r²SCAN+rVV10 predicts that magnesium indium tin bromide (MgIn$_2$SnBr$_6$) (space group R3) has an electron density-of-states effective mass of 1.4 m₀, an effective density of states in the conduction band at 300 K of 4.1e+19 cm⁻³, an energy offset of the second conduction band from the first of 0.52 eV, an effective mass of holes of 1.9 m₀, a density of states effective mass of holes of 6.2 m₀ and a N$_V$ (300 K) of 3.9e+20 cm⁻³.

r2SCAN meta-GGA gives beta-HgB$_4$O$_7$ a formation energy of -2.19 eV atom⁻¹.